Computed values

DFT (r2SCAN) gives the (010) surface plane of orthorhombic ordered Hf<sub>0.5</sub>Ti<sub>0.5</sub>S<sub>2</sub> in Cmmm, no. 65 (4.2 Å film) a surface formation energy of 0.77 J m⁻².
DFT-PBEsol predicts that the (11-20) surface plane of hexagonal NaAuSe in P6<sub>3</sub>/mmc, no. 194 (6.6 Å film) has a surface formation energy of 0.32 J m⁻².